Q: What does vdW-DF give for Fe2PtPd (P4/mmm, No. 123) (under biaxial strain of +1.6% in the (001) plane)?
A: The density of states within about 0.2 eV of the Fermi level is 0.747 states/eV per atom, the mean Fermi velocity is 3.977 10⁵ m/s, the spin polarisation near the Fermi level is -61.71 % and the largest spin moment on one atom is 2.967 μB.

Q: What does r2SCAN give for ZrTiAs2O (C2/m, No. 12)?
A: The density of states within about 0.2 eV of the Fermi level is 0.198 states/eV per atom.